Simulation summary

When the Cu₂InAlS₂Se₂(1 0 0) surface in C2, no. 5 (13.8 Å film) is calculated with hybrid DFT (HSE06), the calculated band gap E_g is 1.97 eV.
When a (11-20) film of RbRuF₆ (about 8 Å thick, with Br for the outermost F) is calculated with DFT (r2SCAN), the calculated band gap E_g is 1.07 eV.